Computed values

With RPBE, we obtain for a Ge-centred dangling bond with Si₂Ge back-bonds near the SiO2/Si0.5Ge0.5(001) interface with Si0.5Ge0.5 at its own relaxed lattice constant (1.4 Å into the Si0.5Ge0.5 from interface 1, total charge 0, reaction: Ge-Cl + H2O → Ge-OH + HCl) (remark: one path at one site in one model; an end point may not be fully relaxed; not checked against measurements) an initial-state energy relative to the isolated neutral passivated site and gas-phase H2O of 0.81 eV and an energy of the reaction end point, taking the isolated charge-neutral passivated site plus H2O(g) as zero of 1.59 eV.